DFT results

crystal  space group  case  theory  result
L12 CoNi₃(111) slab  -  -  r²SCAN  work function φ 4.90 eV
Cs₃TlBi₂  Ibam  -  r2SCAN+rVV10  total magnetic moment per atom 0.00 μB/atom
Na₂GeSe₃  P2₁/c  -  r2SCAN+rVV10  formation enthalpy -0.89 eV per atom
Bi3InS6  R3m  -  r2SCAN+rVV10  mean atomic volume 25.2 Å3/atom
Ge(TeO3)2  P21/c  -  HSE06  calculated Eg 5.50 eV
Mg2CdTeSe2  P63mc  -  HSE06  calculated smallest direct gap 1.88 eV; calculated band gap including spin-orbit coupling 1.58 eV
Zr5C3N2  R-3m  -  r²SCAN  orientationally averaged coefficient of linear thermal expansion αL at 300 K from fully quasiharmonic r²SCAN calculations 6.4 10⁻⁶/K; fraction of the positive contribution to thermal expansion canceled by modes with negative Grüneisen parameters at 300 K (r2SCAN) 0.00 %
Pd₄PbAs₃(121) slab  Imm2  -  r²SCAN  surface energy 0.73 J/m2
Ti₂NbC₂  C2/c  -  r²SCAN  modulus of elasticity in shear 128 GPa; elastic modulus (E) 316 GPa
Zr₅Sb₃  P6₃/mcm  -  r2SCAN+rVV10  elongation of the equilibrium morphology 1; particle flatness (Wulff model) 1.11; fraction of the Wulff shape covered by the predominant {hkl} family 28 %; average surface energy of the equilibrium crystal shape 1.453 J/m2; formation energy ΔEf for a 5 nm crystallite -0.544 eV per atom; sphericity of the equilibrium crystal shape 0.97
Hf₃GaN(130) slab  Cmcm  -  RPBE  RPBE ΔE_ads(*H) -1.13 eV
CuIn₃₂As₇P₂₄(010) slab  Cmm2  -  r2SCAN+rVV10  surface energy 0.78 J/m2
Cs2AgNbTe4  Fddd  neutral Te vacancy  r2SCAN+rVV10  change in net magnetic moment per vacancy 0.00 μ_B
Y₃S₄  P6₃/m  -  r²SCAN  elongation of the equilibrium morphology 1.03; particle flatness (Wulff model) 1; fraction of the Wulff shape covered by the predominant {hkl} family 35 %; average surface energy of the equilibrium crystal shape 0.65 J/m2; formation energy ΔEf for a 5 nm crystallite -2.137 eV per atom; sphericity of the equilibrium crystal shape 0.95
Ba₃Ca₂Si₂N₆  C2/c  -  HSE06  calculated smallest direct gap 2.77 eV; calculated band gap including spin-orbit coupling 2.63 eV
Zn₆GeSi₂Se₁₂  I4̄2m  neutral V_Se center  r²SCAN  change in net magnetic moment per vacancy 0.00 μ_B